Computed values

formula; system; method; remark; result
Si-I; selenium–indium defect pair (Se_Si–In_Si), charge state 0, total spin 1/2, approximate point group C3v; DD-PBE0 on HSE06 geometries; probably depends on the cell's size; "net spin on all the In atoms 0.02 electrons; net spin on all the Se atoms 0.04 electrons; net spin on all the Si atoms 0.94 electrons"
cubic In2O3; zinc–nitrogen defect pair (Zn_In–N_O), q = +2, S = 1, 6-coordinate In site, mean In–O distance 2.19 Å, near-C1 symmetry; hybrid DFT (HSE06); -; "net spin on all the In atoms 0.05 electrons; net spin on all the N atoms 1.22 electrons; net spin on all the O atoms 0.71 electrons; net spin on all the Zn atoms 0.03 electrons"